Q: What does rev-vdW-DF2 give for Si3H8/TaSi2(10-12) (Si termination, CH3 precoverage 7.9 nm⁻²) (A = 1.53 nm²) (remark: this method missed its lab check on clean surfaces; the surface itself rearranges; the layer rearranges into a lower form than its reference; an adsorbed state may be short-lived; it may split as it lands; the layer has a lower arrangement that the search missed; the clean surface was searched harder than the layer; it binds differently on the clean surface)?
A: The change in E_ads with respect to the pristine surface (positive = less strongly bound) is 0.75 eV.

Q: What does r2SCAN+rVV10//rev-vdW-DF2 give for Co(tmeda)Cl2 adsorbed on Si-terminated CoSi2(111) precovered with 5.4 CH3 per nm² (1.49 nm² cell, tmeda: tetramethylethylenediamine) (remark: the same calculation in rev-vdW-DF2 missed its lab check on clean surfaces; the surface itself rearranges; an adsorbed state may be short-lived; the clean surface was searched harder than the layer)?
A: The change in E_ads with respect to the pristine surface (positive = less strongly bound) is 0.55 eV.

Q: What does rev-vdW-DF2 give for Al(C2H5)3 adsorbed on Al-terminated θ-CuAl2(001) precovered with 3.3 (Cp) per nm² (1.83 nm² cell) (remark: this method missed its lab check on clean surfaces; the clean surface's cell may differ in width; it binds differently on the clean surface)?
A: The change in E_ads with respect to the pristine surface (positive = less strongly bound) is 0.21 eV.

Task: estimate the r2SCAN+rVV10//rev-vdW-DF2 result for an adsorbed oxygen atom on an iridium (211) surface already carrying 1.6 cyclopentadienyl ligands per square nanometer (A = 1.82 nm²) (remark: the same calculation in rev-vdW-DF2 missed its lab check on clean surfaces; the clean surface's cell may differ in width).
Answer: change in E_ads with respect to the pristine surface (positive = less strongly bound) 0.04 eV

Q: What does RPBE//rev-vdW-DF2 give for Rh(C2H4)2(O2C5H7) adsorbed on H-precovered Rh(111) at 10.2 H nm⁻² (1.57 nm² cell, acac: acetylacetonate) (remark: the same calculation in rev-vdW-DF2 missed its lab check on clean surfaces; it may split as it lands)?
A: The change in E_ads with respect to the pristine surface (positive = less strongly bound) is 0.37 eV.

Q: What does rev-vdW-DF2 give for SiHCl3 adsorbed on Si-terminated NbSi2(10-12) precovered with 11.7 F per nm² (A = 1.53 nm²) (remark: this method missed its lab check on clean surfaces; the surface itself rearranges; the layer rearranges into a lower form than its reference; an adsorbed state may be short-lived; may include a further rebuilding of the surface)?
A: The change in E_ads with respect to the pristine surface (positive = less strongly bound) is 0.04 eV.

Q: What does r2SCAN+rVV10//rev-vdW-DF2 give for SiH3 adsorbed on Si-terminated MnP-type RhSi(011) (axes b < a < c) precovered with 4.4 CH2CHCH2 per nm² (A = 1.58 nm²) (remark: the same calculation in rev-vdW-DF2 missed its lab check on clean surfaces; an adsorbed state may be short-lived)?
A: The change in E_ads with respect to the pristine surface (positive = less strongly bound) is 0.31 eV.

Q: What does rev-vdW-DF2 give for Si2H6 on Si-terminated Mo3Si(110) with 8.9 preadsorbed Si atoms per nm² (A = 1.35 nm²) (remark: this method missed its lab check on clean surfaces; an adsorbate has partly split; it binds differently on the clean surface)?
A: The change in E_ads with respect to the pristine surface (positive = less strongly bound) is 1.26 eV.

Task: estimate the RPBE//rev-vdW-DF2 result for AlH(CH3)2 on Al/Rh-terminated RhAl(110) with 3.0 preadsorbed CH2CHCH2 per nm² (A = 1.01 nm²) (remark: the same calculation in rev-vdW-DF2 missed its lab check on clean surfaces; a bond is so stretched that an adsorbate may be little more than its pieces).
Answer: change in E_ads with respect to the pristine surface (positive = less strongly bound) 0.45 eV

Task: estimate the optB88-vdW//rev-vdW-DF2 result for Al(CH3)3 on Al/Ir-terminated IrAl(110) with 7.8 preadsorbed CH3 per nm² (A = 1.02 nm²) (remark: the same calculation in rev-vdW-DF2 missed its lab check on clean surfaces; an adsorbed state may be short-lived; a bond is so stretched that an adsorbate may be little more than its pieces; it binds differently on the clean surface).
Answer: change in E_ads with respect to the pristine surface (positive = less strongly bound) 1.13 eV

Q: What does optB88-vdW//rev-vdW-DF2 give for MoO2(acac)2 on Mo(321) bearing 5.4 Al per square nanometre (1.67 nm² cell, acac: acetylacetonate) (remark: the same calculation in rev-vdW-DF2 missed its lab check on clean surfaces; an adsorbed state may be short-lived; the clean surface was searched harder than the layer)?
A: The change in E_ads with respect to the pristine surface (positive = less strongly bound) is 0.82 eV.

Task: estimate the r2SCAN+rVV10//rev-vdW-DF2 result for Ni(CH2CHCH2)Cp adsorbed on Al/Ni-terminated NiAl(110) precovered with 3.0 (Cp) per nm² (1.64 nm² cell) (remark: the same calculation in rev-vdW-DF2 missed its lab check on clean surfaces; the clean surface's cell may differ in width).
Answer: change in E_ads with respect to the pristine surface (positive = less strongly bound) 0.06 eV

Task: estimate the optB88-vdW//rev-vdW-DF2 result for SiH2Cl2 coadsorbed with a pre-existing acetylacetonate adlayer (2.6 acac per nm²) on a Co/Si-terminated CoSi(100) slab (1.56 nm² cell, acac: acetylacetonate) (remark: the same calculation in rev-vdW-DF2 missed its lab check on clean surfaces; it may split as it lands; an adsorbed state may be short-lived; the clean surface's cell may differ in width; it binds differently on the clean surface).
Answer: change in E_ads with respect to the pristine surface (positive = less strongly bound) 0.94 eV

Q: What does r2SCAN+rVV10//rev-vdW-DF2 give for SiH4 adsorbed on Si-terminated tetragonal MoSi2(112) precovered with 2.4 (CH3)3CN per nm² (1.65 nm² cell) (remark: the same calculation in rev-vdW-DF2 missed its lab check on clean surfaces; the clean surface's cell may differ in width)?
A: The change in E_ads with respect to the pristine surface (positive = less strongly bound) is -0.04 eV.

Task: estimate the RPBE//rev-vdW-DF2 result for SiH3SiH2 adsorbed on Si-terminated IrSi(011) (axes b < a < c) precovered with 4.4 PF3 per nm² (A = 1.57 nm²) (remark: the same calculation in rev-vdW-DF2 missed its lab check on clean surfaces; the surface itself rearranges; a bond is so stretched that an adsorbate may be little more than its pieces; an adsorbate has partly split).
Answer: change in E_ads with respect to the pristine surface (positive = less strongly bound) 2.48 eV

Q: What does rev-vdW-DF2 give for H2 adsorbed on Ru(0001) precovered with 3.1 Me-amd per nm² (1.59 nm² cell, Me-amd: N,N'-dimethylacetamidinate) (remark: this method missed its lab check on clean surfaces; an adsorbed state may be short-lived; it may split as it lands; the clean surface's cell may differ in width)?
A: The change in E_ads with respect to the pristine surface (positive = less strongly bound) is 0.18 eV.

Q: What does r2SCAN+rVV10//rev-vdW-DF2 give for CH2CCC on Ni/Si-terminated NiSi(111) with 13.0 preadsorbed Si atoms per nm² (A = 1.16 nm²) (remark: the same calculation in rev-vdW-DF2 missed its lab check on clean surfaces; the surface itself rearranges; the clean surface was searched harder than the layer)?
A: The change in E_ads with respect to the pristine surface (positive = less strongly bound) is 1.55 eV.

Task: estimate the rev-vdW-DF2 result for TiCl4 adsorbed on Si-terminated C54-TiSi2(111) precovered with 3.7 N(CH3)2 per nm² (1.36 nm² cell) (remark: this method missed its lab check on clean surfaces; it binds differently on the clean surface).
Answer: change in E_ads with respect to the pristine surface (positive = less strongly bound) 0.10 eV

Q: What does optB88-vdW//rev-vdW-DF2 give for atomic H adsorbed on Al-terminated RuAl(100) precovered with 11.2 H per nm² (1.61 nm² cell) (remark: the same calculation in rev-vdW-DF2 missed its lab check on clean surfaces; the clean surface's cell may differ in width)?
A: The change in E_ads with respect to the pristine surface (positive = less strongly bound) is -0.02 eV.

Q: What does rev-vdW-DF2 give for ScI3 on Al/Sc-terminated Al3Sc(111) with 5.2 preadsorbed C2H5 per nm² (A = 1.16 nm²) (remark: this method missed its lab check on clean surfaces; it binds differently on the clean surface)?
A: The change in E_ads with respect to the pristine surface (positive = less strongly bound) is 2.20 eV.

Task: estimate the rev-vdW-DF2 result for Al(CH3)2 on Al-terminated Al3Ti(110) with 17.1 preadsorbed Al atoms per nm² (A = 1.4 nm²) (remark: this method missed its lab check on clean surfaces; an adsorbed state may be short-lived).
Answer: change in E_ads with respect to the pristine surface (positive = less strongly bound) 0.28 eV

Q: What does optB88-vdW//rev-vdW-DF2 give for WCl5 adsorbed on Si-terminated tetragonal WSi2(112) precovered with 4.8 CH3 per nm² (A = 1.24 nm²) (remark: the same calculation in rev-vdW-DF2 missed its lab check on clean surfaces; an adsorbed state may be short-lived; it binds differently on the clean surface)?
A: The change in E_ads with respect to the pristine surface (positive = less strongly bound) is 2.05 eV.

Task: estimate the optB88-vdW//rev-vdW-DF2 result for Ru(cyclo[CCHCHCHCHCH]) adsorbed on Ru/Si-terminated CsCl-type RuSi(110) precovered with 14.4 Si per nm² (A = 0.97 nm²) (remark: the same calculation in rev-vdW-DF2 missed its lab check on clean surfaces; the surface itself rearranges; it binds differently on the clean surface).
Answer: change in E_ads with respect to the pristine surface (positive = less strongly bound) -1.59 eV